{"compound": "Ag2CuSbS4", "space_group": "No. 121", "system": "chlorine atom occupying a sulfur lattice site, substituted fraction x = 1/16", "method": "DFT-r2SCAN", "density of states within about 0.4 eV of the Fermi energy [states/eV per atom]": 0.324}